- Sn2VMo2Se10 (space group P-3m1, trigonal): TM magnetic moment per atom 0.1 μB/atom